Calculated properties

At the rev-vdW-DF2 level, NH₃ on the Ru(101̄5) surface at a 2,4-dimethylpentadienyl precoverage of 1.2 nm⁻² (1.69 nm² cell, dmpd: 2,4-dimethylpentadienyl) (remark: this method missed its lab check on clean surfaces) shows an adsorption energy (negative if bound) of -1.21 eV.
At the BEEF-vdW on rescaled rev-vdW-DF2 geometries level, substitutional H on the Si site 4.6 Å below the Si/Ti-terminated C54-TiSi₂(131) surface (axes a < b < c, H sits at the side of the vacancy, whose formation is included) (remark: the same calculation in rev-vdW-DF2 missed its lab check on pure metals) shows a substitution energy (H taken from gaseous ½ H2, Si returned to solid Si) of 2.36 eV.
According to HSE06 + one-dimensional multiphonon theory, a Cu-for-Ga substitution in CuAu-type In₀.₅Ga₀.₅As (net spin 1 μB at charge -1 and 0 μB at charge -2) (remark: other routes probably dominate; such values missed their lab check badly, and real capture can be far faster) has a direct multiphonon capture cross-section at 300 K (electron capture at charge -1) of 1.1e-19 cm², a direct multiphonon capture cross-section at 150 K (electron capture at charge -1) of 8.5e-20 cm², a direct multiphonon capture cross-section at 450 K (electron capture at charge -1) of 1.1e-19 cm², a direct multiphonon capture coefficient at 300 K (electron capture at charge -1) of 6.6e-12 cm³/s and an activation energy of the capture cross-section near 300 K (electron capture at charge -1) of 0.00 eV.
At the HSE06 ΔSCF on r²SCAN+rVV10 geometries level, a C atom (in C9H17N2Zr; bonded to 3 H, N and Zr) of the adsorbed product of the step O-H* + ZrCp(NMe2)3 → O-Zr(C5H5)(NMe2)2* + HNMe2 on hydroxylated (001) surface of monoclinic HfO₂ with 7.6 bridging OH groups per nm² (coverage 0.95 per nm²) (remark: its lab check passed, but had no case like this; the product may have lower forms) shows a core-level C 1s binding energy (from the vacuum level of the adsorbate-free surface, calibrated to one measured line) of 291.10 eV.
According to r²SCAN+rVV10, the reaction O-SiHMe2* + O3 → O-SiMe2(OOOH)* (oxidant's insertion; following O-H* + SiH2Me2 → O-SiHMe2* + H2; the grafted Si is bonded to one O of the surface) on α-cristobalite SiO2(101) with 4.9 single silanols per nm² (1.63 nm² cell) (remark: not checked against measurements; one determinant describes ozone poorly) has an activation barrier (from the adsorbed state) of 0.06 eV, a transition-state energy (relative to the separated reactants) of -0.31 eV, a reverse barrier of 3.59 eV and an overall barrier (largest rise from any state to a later one) of 0.06 eV.
At the rev-vdW-DF2//r²SCAN+rVV10 level, the ligand transfer F* + SiCl(CH3)3 → Cl* + SiF(CH3)3, which hands Cl to a top Mg atom (originally bonded to 5 F) on MgF2(110) (1.58 nm² cell) (remark: not checked against measurements) shows an energy of the most strongly bound state found (relative to the separated reactants) of -1.15 eV.
According to HSE06, interstitial O near the interface of orthorhombic HfO2(100) on amorphous SiO2 (1.2 Å into the amorphous SiO2 from interface 1, bonded to 2 O at charge +2, bonded to 1 Hf + 1 Si at charge -2) (remark: one site in one model; includes a wider rearrangement of the stack; the defect moves or rebonds away from this site; its depth differs with its charge; this method missed its lab check) has a transition level above valence band of orthorhombic HfO2 (+2/+1) of 0.77 eV, a transition level below conduction band of orthorhombic HfO2 (+2/+1) of 5.26 eV, a transition level above valence band of amorphous SiO2 (+2/+1) of 1.31 eV, a transition level below conduction band of amorphous SiO2 (+2/+1) of 6.16 eV, a transition level above valence band of orthorhombic HfO2 (+1/0) of 1.79 eV and a transition level below conduction band of orthorhombic HfO2 (+1/0) of 4.25 eV.
According to G0W0@ωB97X-D3(BJ)//ωB97X-D3(BJ), gaseous Ga(CF3)3 (name: tris(trifluoromethyl)gallium) has a binding energy of occupied level 1 (counted from the highest, with levels of like energy grouped) of 12.1 eV.
According to PBEsol on r²SCAN+rVV10 geometries, the IrAl/Al₀.₆₇Sc₀.₃₃N/IrAl stack in short circuit ((0001)-oriented wurtzite film, Ir-terminated (001) electrodes) (8 cation planes thick, ordered alloy with zigzag chains of the rarer cation, CsCl-type IrAl strained to fit the film, abrupt single-domain model, polarized from bottom to top, with one N moved from the film's outermost layer into the electrode at the top interface, one per 83 Å², neutral cell) (remark: not checked against measurements; the electrode is strained by up to 5.7%) has an energy to move that N into the electrode of 3.67 eV.
At the rev-vdW-DF2 level, an ordered monolayer of the alcohol C12H26O (R-OH → RO* + H*, R = dodecyl, H* on a surface anion) on uncoated beta-Ga₂O₃(010) (1.46 molecules per nm², 1 per cell) (remark: this kind of calculation missed its lab check; such tilts were far too large; includes a rearrangement of the surface) shows a tilt of the tails from the surface normal of 77 degrees.
At the RPBE ΔSCF on r²SCAN+rVV10 geometries level, a Nb atom (bonded to 5 Cl, and to 3 Ir of the surface) of intact adsorbed NbCl5 on pristine iridium (111) substrate (coverage 0.98 per nm²) (remark: not checked against measurements; less sure for a transition metal in a compound) shows a core-level Nb 3d5/2 binding-energy shift (relative to Nb bonded to 5 Cl in gaseous NbCl5, after adding the adsorbate-free surface's work function) of -4.23 eV.
At the r²SCAN on HSE06 geometries level, Pt on Si's site next to S on Si's site in diamond cubic Si (Fd-3m) (charge 0, spin 1, about C3v symmetry, nucleus: Si with 4 Si at 2.35 to 2.36 Å, 5.81 Å from the atom with the most spin, mean of 3 alike) (remark: the ground state is unsure; sensitive to the k-mesh; the isotropic part lacks core polarization) shows an isotropic ²⁹Si hyperfine coupling a of -7.63 MHz and an axial ²⁹Si hyperfine coupling b (A∥ = a + 2b) of -0.47 MHz.